First-principles data

In5GaSb6 (space group P3m1, no. 156) by r2SCAN => frequency of the lowest Γ-point optical mode (negative values denote imaginary frequencies) 23.41 cm^-1, average lattice thermal conductivity at 300 K 10.19 W m⁻¹ K⁻¹, lattice thermal conductivity κ_⊥ (normal to c) at 300 K 10.91 W m⁻¹ K⁻¹, κ_l,avg (300 K, no isotope scattering) 10.25 W m⁻¹ K⁻¹
CsCuSe (space group Cmcm, no. 63), +1.2% [100] uniaxial strain by MACE-MPA-0+D3(BJ) (machine-learned potential) => frequency of the lowest Γ-point optical mode (negative values denote imaginary frequencies) 20.37 cm^-1
L12 Mn3Pt (space group Pm-3m), +1.2% uniaxial strain along [110] by PBEsol (remark: doubtful) => frequency of the lowest Γ-point optical mode (negative values denote imaginary frequencies) 135.3 cm^-1
V3PtN (space group Pm-3m, no. 221) by PBEsol => frequency of the lowest Γ-point optical mode (negative values denote imaginary frequencies) 150.6 cm^-1